Computed values

Mg3La2YZn6In3 (F222) was studied in vdW-DF-cx (remark: doubtful: it includes the strain energy of another functional's geometry), where its ΔH_mix relative to MgLaZn₂In (F222) and MgYZn₂In (F222) equals 2.786 meV atom⁻¹.